[PET-MAD-S 1.6 (machine-learned potential)] Ta10Ge7 (P-31m): volume = 16.5 Å³ per atom
[TASK] thallium monobromide(11-20) surface (P6_3/mmc), 11.2 Å slab: ionization energy = 5.50 eV
[SevenNet-l3i5 (machine-learned potential)] Li2UN2 (P-3m1): volume = 11.7 Å³ per atom
[HSE06+D3(BJ)] NbSe2 (P63/mmc), Bi substituting for Se (site 2 of 2), 1 in 32 (remark: doubtful: the cells may differ in a second way, such as a distortion that only some of them made, so their differences needn't come from the stated change): density of states within about 0.4 eV of the Fermi level = 0.424 states/eV per atom
[r²SCAN] BaSr2Fe2PbO9 (P-3m1): density = 6.714 g/cm³, mean distance to the nearest neighbour = 2.113 Å, lattice constant a = 5.657 Å, lattice constant c = 6.920 Å, mean distance from Ba to its 12 nearest neighbours = 2.830 Å, mean distance from Sr to its 12 nearest neighbours = 2.829 Å
[HSE06] ramsdellite titanium(IV) oxide (Pnma), cerium dopant on a titanium site, 1/8 substitution: calculated widest gap near the Fermi level = 4.087 eV, calculated gap between filled and empty levels = 4.087 eV; vs lab value: undoped TiO2 (tetragonal): band gap = 3.1 eV
[PBEsol] Ta4Nb4Mo, slab cut parallel to the (110) plane, thickness ≈ 14 Å, indices referred to the ordered cell, V substituted for the outermost Nb: mean distance to the nearest neighbour = 2.652 Å, height between the outermost atoms = 10.98 Å, distance from a replaced site to the nearest atom of the rest of the film = 2.601 Å
[HSE06] W2Al, slab cut parallel to the (11-20) plane, around 13 Å thick, {110} surface in the parent cubic setting, substitutional Ge on the outermost Al sites: density of states within about 0.2 eV of the Fermi level = 0.342 states/eV per atom